DFT results

formula  symmetry  system  theory  remark  net reaction energy per atom removed [eV]
sixfold-coordinated site on the α-AlF3 (01-12) surface  -  reaction Al* + 3 F* + 2 HCl(g) → Al vacancy + AlFCl2(g) + 2 HF(g) at a top Al atom (originally bonded to 6 F), 1.92 nm^2 surface supercell  rev-vdW-DF2//r²SCAN+rVV10  r2SCAN+rVV10 missed its lab check on which materials etch  5.29
MgF2(110)  -  reaction Mg* + 2 F* + CH3SH(g) → Mg vacancy + MgF(SCH3)(g) + HF(g) at a top Mg atom (originally bonded to 5 F), 1.58 nm^2 surface supercell  r²SCAN+rVV10  this method missed its lab check on which materials etch  6.91
bare Cr2O3(01-12)  -  reaction Cr* + 3 CH3COOH(g) → Cr vacancy holding 3 H + Cr(CH3COO)3(g) at a top Cr atom (originally bonded to 5 O), 1.32 nm² cell  rev-vdW-DF2//r²SCAN+rVV10  r2SCAN+rVV10 missed its lab check on which materials etch; the last uptake includes an O atom's return to its site  -1.04
bulk PdCl2  Pnnm  etch reaction PdCl2(s) + 2 NMe3(g) → PdCl2(NMe3)2(g)  rev-vdW-DF2//r²SCAN+rVV10  only r2SCAN+rVV10 has a lab check's verdict  -0.73
bulk CuCl2  C2/m  etch reaction CuCl2(s) + Hacnac(g) → CuCl(acnac)(g) + HCl(g) (acnac = 4-iminopent-2-en-2-olate)  rev-vdW-DF2//r²SCAN+rVV10  only r2SCAN+rVV10 has a lab check's verdict  1.22
β-PbF2(111) slab  -  reaction Pb* + 2 F* + 2 Ga(NMe2)3(g) → Pb vacancy + Pb(NMe2)2(g) + 2 GaF(NMe2)2(g) at a top Pb atom (originally bonded to 7 F), 1.35 nm^2 surface supercell  r²SCAN+rVV10  this method missed its lab check on which materials etch; may include a rearrangement of the surface; the vacancy's form may be peculiar to r2SCAN+rVV10  3.11
fivefold site of CrF3(01-12)  -  reaction Cr* + 3 F* + SiCl4(g) → Cr vacancy + CrF2Cl(g) + SiFCl3(g) at a top Cr atom (originally bonded to 5 F), 1.27 nm^2 surface supercell  rev-vdW-DF2//r²SCAN+rVV10  r2SCAN+rVV10 missed its lab check on which materials etch; includes a rearrangement of the surface; its electronic state is in doubt  4.16
solid LiF  Fm-3m  etch reaction LiF(s) + 2 NMe3(g) → LiF(NMe3)2(g)  HSE06-D3(BJ)//r²SCAN+rVV10  only r2SCAN+rVV10 has a lab check's verdict  1.44